Calculated properties

gaseous GeH(GeH3), name: (germyl)hydridogermanium by binary-encounter-Bethe (BEB) theory on Hartree-Fock orbitals with an ωB97M-V threshold (remark: not checked against measurements) -> total electron ionization cross section at 70 eV 9.18 Å², total electron ionization cross section at 100 eV 8.30 Å², total electron ionization cross section at 200 eV 5.93 Å², total electron ionization cross section at 500 eV 3.21 Å², total electron ionization cross section at 1000 eV 1.88 Å²
gas-phase reaction SiMe(OMe)3 + H2O → SiMe(OH)(OMe)2 + MeOH by transition-state theory on CCSD(T)//PBE0-D3(BJ) (remark: not checked against measurements; the barrier from the reactants' complex may be much higher) -> decadic logarithm of the rate per molecule (s⁻¹) at T = 200 °C with 100 Pa of the co-reactant -10.1, decadic logarithm of the rate per molecule (s⁻¹) at T = 300 °C with 100 Pa of the co-reactant -8.0, decadic logarithm of the rate per molecule (s⁻¹) at T = 400 °C with 100 Pa of the co-reactant -6.6
gas-phase dissociation BH(OtBu) → B(OtBu) + H by CCSD(T)//ωB97X-D3(BJ) (remark: not checked against measurements) -> BDE at 0 K 2.24 eV
amorphous HfO₂ with one added Ru atom, Fermi level at mid-gap by DFT (r2SCAN) (remark: not checked against measurements; a learned potential made the glass) -> energetically favoured charge state 2 e
fluorinated (110)-oriented rutile SnO₂ with a surface fluorine concentration of 9.3 atoms nm⁻², reaction Sn* + 4 F* + 3 H2(g) → Sn vacancy + SnH3F(g) + 3 HF(g) at a top Sn atom (originally bonded to 5 O and 1 F), 1.29 nm² cell by HSE06-D3(BJ)//r2SCAN+rVV10 (remark: r2SCAN+rVV10 missed its lab check on which materials etch; sensitive to the slab's thickness) -> overall ΔE per removed atom 6.26 eV
bare C54-phase TiSi₂(001), Si atom (bonded to N and 3 C; one of 2 alike) of intact adsorbed SiMe3(NHSiMe3), coverage 0.64 per nm² by RPBE ΔSCF on r2SCAN+rVV10 geometries (remark: not checked against measurements; the thin slab distorts; the surface is metastable, as it has a lower form; a bond of the surface opens; the hole is probably overscreened in this small cell) -> core-level Si 2p3/2 binding-energy shift (relative to Si bonded to N and 3 C in gaseous SiMe3(NHSiMe3), after adding the adsorbate-free surface's work function) -0.49 eV
a shorted capacitor of wurtzite Al0.67Sc0.33N (0001) between W-ended WN(0001) electrodes, 8 cation planes thick, ordered alloy with zigzag chains of the rarer cation, NiAs-type WN strained to fit the film, abrupt single-domain model, planes counted from the interface that the polarization points away from by r2SCAN+rVV10 (remark: not checked against measurements) -> out-of-plane polar cation–anion displacement in cation layer 1 0.59 angstrom, out-of-plane polar cation–anion displacement in cation layer 2 0.52 angstrom, out-of-plane polar cation–anion displacement in cation layer 3 0.53 angstrom, out-of-plane polar cation–anion displacement in cation layer 4 0.54 angstrom, out-of-plane polar cation–anion displacement in cation layer 5 0.53 angstrom, out-of-plane polar cation–anion displacement in cation layer 6 0.53 angstrom
a-HfO₂ slab with 6.7 surface OH per nm², reaction HfCl4 → HfCl3* + Cl* at a full inhibitor layer of trimethoxy(propyl)silane (bound by Si(nPr)(OMe)3 + H* → SiC5H13O2* + CH4O; 2.5 per nm²), less one molecule per cell,, 1.19 nm² cell by HSE06-D3(BJ)//r2SCAN+rVV10 (remark: not checked against measurements; from a constrained structure, not a true saddle; one patch of a glass that a learned potential made) -> E_TS relative to the separated reactants -1.11 eV, E_a from the adsorbed state 0.86 eV, TS energy on the inhibited surface relative to that on the uninhibited surface, each at its best site 1.26 eV
interstitial N at the metastable form of the coincidence interface of Al3Sc(111) with N-terminated wurtzite AlN(000-1), one solute atom per 1.16 nm², matched at 4:13 surface cells, rotated by 13.9°, AlN strained by 3.2% and 3.2% by DFT (r2SCAN) (remark: this method missed its lab check; an idealized interface, with no sites tried inside the AlN; the clean interface may be only metastable; the fracture surfaces are metastable; the conductor would break within itself first) -> Δ(2γ_int) per solute atom in the Rice-Wang model, solute on the Al₃Sc fracture surface (negative = embrittling) 0.28 eV, ΔW_sep (solute on the Al₃Sc fracture surface) 0.04 J m-2
amorphous InGaO_x (In/Ga = 1/1), Ga atom (with a share of the trapped electrons; neighbours O at 1.89, 1.90 and 1.92 Å; nearest metal Ga at 2.50 Å; 1.72 Å from the defect) at an O vacancy (charge 0; the missing O was bonded to 3 Ga; nearest metals Ga at 1.5 Å, Ga at 1.7 Å, Ga at 2.5 Å, In at 3.0 Å and Ga at 3.3 Å) by DFT (r2SCAN) (remark: a learned potential made the glass) -> additional s electron count in the atom's sphere compared with its defect-free value 0.08
amorphous hydrogenated silicon carbonitride (a-SiCN:H) containing 21 at.% hydrogen (Si₄₆N₃₂C₂₆H₂₈ model), one Ar atom, at one cell's lowest site, centred 2.08 Å from the nearest atom of the undisturbed glass, closest contact Ar to H 2.59 Å, at rest by r2SCAN+rVV10 (remark: the glass is a bond-switching model; bonds of the glass change) -> highest harmonic frequency from the guest-only partial Hessian 110 cm^-1, 2nd highest harmonic frequency from the guest-only partial Hessian 70 cm^-1, 3rd highest harmonic eigenfrequency of the guest with the glass immobilised 50 cm^-1
tetragonal (P42/nmc) ZrO2 with Y on 6.25% of the cation sites and compensating vacancies on 1.56% of the O sites, clamped to the polar phase's (111) plane at -1% biaxial strain, in its own lowest orientation, one quasi-random Zr30Y2O63 cell by DFT (r2SCAN) (remark: not checked against measurements) -> shortest pseudocubic lattice parameter 5.093 angstrom, intermediate pseudo-cubic cell parameter 5.103 angstrom, largest pseudocubic lattice parameter 5.211 angstrom
Mg/Ti co-doped rocksalt AlN with 12.5% Mg and 12.5% Ti on the cation sites, stress-free, one quasi-random Al36Mg6Ti6N48 cell by HSE06 on r2SCAN+rVV10 geometries (remark: the same calculation in r2SCAN+rVV10 missed its lab check) -> total energy relative to the wurtzite structure 136.7 meV per formula unit
bond cleavage in CH₂CHCCH* yielding CH₂CHCC* and H* on the Mo/N-terminated (001) facet of β-phase Mo₂N by RPBE//rev-vdW-DF2 (remark: the program warned about an electronic state) -> barrier height from the adsorbed reactant to the transition state 0.48 eV, E_TS relative to the gas-phase reactant -1.73 eV
few-layer GaS (3 layers, stacking order AbbA-BccB-CaaC), sites lettered from the bottom, anions in capitals by HSE06 on r2SCAN+rVV10 geometries (remark: not checked against measurements) -> fraction of the CBM state localized on layer 2 from the bottom 52 %, fraction of the CBM state localized on layer 3 from the bottom 25 %
InGaZnO4 (P2/m), P on O's site, Ga and Zn ordered in rows, charge +1, on the O site with 2 Ga at 1.90 Å and 2 Zn at 1.99 to 2.34 Å, atom: P with 1 O at 1.71 Å, 1 Zn at 2.15 Å and 2 Ga at 2.28 Å, part of the defect by DFT (r2SCAN) -> ground-state Bader charge of P 0.09 e